Calculated properties

Q: What does r2SCAN+U give for orthorhombic Ba2MoO5 (Pnma)?
A: The shear modulus is 44 GPa and the Young modulus is 113 GPa.

Q: What does r2SCAN+U give for rhombohedral Sr2FeTiO6 (R-3m)?
A: The first-step weight loss due to O2 release is 1.4 %.

Q: What does r2SCAN+rVV10 give for Lu2Te3 (C2/m)?
A: The bulk modulus B0 is 29 GPa.

Task: estimate the r2SCAN result for Ir3AsP (I4/mmm).
Answer: calculated energy gap 0.00 eV

Q: What does r2SCAN give for orthorhombic Ba3SnGe3Se (Pnma)?
A: The magnetic moment per atom is 0.00 Bohr magnetons per atom.

Task: estimate the r2SCAN result for GdAl23Ge6O48 (Pm) (remark: the magnetic order is undecided).
Answer: magnetic moment per atom 0.09 Bohr magnetons per atom

Task: estimate the derived from a search for surface states (r2SCAN) result for dolomite-type BaSn(BO3)2.
Answer: bulk bandgap retention at the surface with a semilocal functional 75 %

Task: estimate the B3LYP result for Zn8Be8TiGe15N32 (P-4).
Answer: volume per atom 10.5 Å3/atom

Task: estimate the r2SCAN result for trigonal Sc3Hf3Hg2PbB8N (P31m).
Answer: volume per atom 13.4 Å3/atom

Q: What does r2SCAN give for NbAlB (Cmcm)?
A: The calculated density is 5.73 g/cm³, the decomposition energy (negative if stable) is 84 meV per atom, the cohesion energy is 5.99 eV atom⁻¹ and the total DOS at the Fermi energy is 0.38 per eV per atom.

Q: What does r2SCAN give for tetragonal Be4ZrN4 (P4/nbm)?
A: The calculated smallest valence-to-conduction band separation at the same k-point is 1.89 eV.

Q: What does r2SCAN give for tetragonal AlW2O6 (P42/mnm)?
A: The calculated density is 8.82 g/cm³ and the cohesion energy is 6.55 eV atom⁻¹.

Task: estimate the r2SCAN+rVV10 result for monoclinic V8GaC4 (C2/m).
Answer: shear modulus 90 GPa and Young modulus 238 GPa

Q: What does optB86b-vdW give for trigonal Nb3Si2Se4S2F6 (P3)?
A: The calculated density is 4.28 g/cm³, the decomposition energy (negative if stable) is 51 meV per atom and the total DOS at the Fermi energy is 0.34 per eV per atom.

Task: estimate the harmonic phonons (r2SCAN+rVV10, with PBEsol+U's Born charges) result for monoclinic CaZn2MnN16H32Cl8 (P2/m).
Answer: r2SCAN wavenumber of the lowest Γ-point optical phonon (negative when imaginary) 17 cm⁻¹, r2SCAN frequency of the highest-lying Γ phonon before the LO-TO correction 3483 cm⁻¹, lowest phonon frequency at cell-doubling wave vectors from r2SCAN (negative values denote imaginary modes) -4 cm⁻¹ and maximum phonon frequency (r2SCAN) 3487 cm⁻¹

Q: What does r2SCAN give for hexagonal LaPtIn (P-62m)?
A: The volume per atom is 24.0 Å3/atom.

Q: What does HSEsol give for triclinic Hf4AsN4Te (P-1)?
A: The magnetic moment per atom is 0.00 Bohr magnetons per atom.

Q: What does G₀W₀@r2SCAN give for monoclinic ordered Cd0.125Zn0.875P2 (C2)?
A: The calculated G₀W₀ quasiparticle band gap is 2.15 eV.

Task: estimate the r2SCAN result for monoclinic Mo6Re (C2/m).
Answer: bulk modulus B0 285 GPa

Q: What does r2SCAN give for the (001) surface of Ni3IrAs4S4 (P1) (no spin)?
A: The specific surface energy is 0.61 J m-2.

Task: estimate the r2SCAN result for orthorhombic Fe3AlSi5 (Cmm2).
Answer: calculated density 4.91 g/cm³, decomposition energy (negative if stable) 49 meV per atom, cohesion energy 4.78 eV atom⁻¹ and total DOS at the Fermi energy 0.23 per eV per atom

Q: What does r2SCAN give for tetragonal Mn4SiSb2 (I4/mcm)?
A: The formation energy from the elements is -0.18 eV atom⁻¹.

Task: estimate the r2SCAN result for rhombohedral Sr4RuO6 (R-3c).
Answer: calculated density 5.59 g/cm³, decomposition energy (negative if stable) -2 meV per atom and cohesion energy 5.35 eV atom⁻¹

Task: estimate the r2SCAN result for tetragonal Ti4WC5 (I4/m).
Answer: volume per atom 10.1 Å3/atom

Task: estimate the LDA result for CoRhGe2 (Pmn21).
Answer: calculated density 9.40 g/cm³ and total DOS at the Fermi energy 0.61 per eV per atom

Task: estimate the HSE06 result for orthorhombic Sc2TeSe2 (Immm).
Answer: calculated smallest valence-to-conduction band separation at the same k-point 2.06 eV

Q: What does r2SCAN give for tetragonal MnFeAl4 (P4/mmm)?
A: The calculated density is 4.54 g/cm³, the decomposition energy (negative if stable) is 35 meV per atom, the cohesion energy is 3.93 eV atom⁻¹ and the total DOS at the Fermi energy is 0.21 per eV per atom.

Task: estimate the r2SCAN result for Ba3Cu4Si2 (Cmmm).
Answer: volume per atom 25.1 Å3/atom

Q: What does r2SCAN+U give for neutral V_O in cubic Lu2Ni2O7 (Fd-3m)?
A: The E_vac (most electronegative element) is 1.13 eV and the total magnetic moment difference (cell with one vacancy minus perfect cell) is 0.00 Bohr magnetons.

Q: What does r2SCAN give for orthorhombic RaCu4Se3 (Cmcm)?
A: The calculated density is 7.20 g/cm³, the decomposition energy (negative if stable) is 30 meV per atom and the cohesion energy is 3.75 eV atom⁻¹.

Task: estimate the r2SCAN result for hexagonal Zr4SnB2N2 (P-6m2).
Answer: magnetic moment per atom 0.00 Bohr magnetons per atom

Q: What does r2SCAN+U+rVV10 give for NiWO4 (P2/c)?
A: The shear modulus is 78 GPa and the Young modulus is 204 GPa.